Simulation summary

HISS gives Ga2 Mg5 Rh4 (P$\bar{1}$) an electronic DOS in a window of about ±0.4 eV centered on the Fermi energy of 0.203 states/eV per atom.
SevenNet-0 (machine-learned potential) predicts that As4 Ba2 Ga2 Mg1 (C2/m) has a Θ$_{D}$ (elastic) of 191.2 K.
r2SCAN gives Sc3Mn2PdGe3 (Amm2) (remark: not the ground state; doubtful) a bulk modulus B of 101 GPa.
HSE06 gives the (0001) surface of MoIr3 (P63/mmc) (6.6 Å film) (remark: doubtful: it includes the strain energy of another functional's geometry) a γ$_{surf}$ of 2.87 J m-2.
r2SCAN predicts that a neutral titanium monovacancy (site 2 of 2) in Ir2 Ta1 Ti5 (P$\bar{4}$m2) (pure-element reservoirs, 32-atom supercell) has a defect formation enthalpy ΔH$_{f}$ of 2.70 eV.
TM predicts that a thin (001)-oriented layer of Ir1 Pt1 (around 8 Å in thickness) has a work function φ of 5.66 eV.
HSE06 gives the (110) surface of Zr4WZn3 (P4/mmm) (7.1 Å film) a theoretical E$_{g}$ of 0.00 eV.
HSE06 predicts that Bi1 Mg2 N4 Sb1 (Pmn2$_{1}$) has an average volume per atom of 14.9 Å^3/atom.
PBEsol gives a (100) slab of C2 Nb1 Si1 (Pmn2$_{1}$) (4.8 Å thick film) a γ$_{surf}$ of 2.03 J m-2.
PET-MAD-S 1.6 (machine-learned potential) predicts that Au3 Pd3 Sc1 (R$\bar{3}$) has an average volume per atom of 16.7 Å^3/atom.
r2SCAN+D3(BJ)-ATM gives the (11-20) surface of MgCdSeTe (R3m) (11.0 Å film) a theoretical min. direct gap of 2.205 eV.
PBEsol predicts that a neutral Hf vacancy in CoHfF6 (Fm-3m) (32-atom cell, from the pure elements) has a defect formation enthalpy ΔH$_{f}$ of 12.60 eV.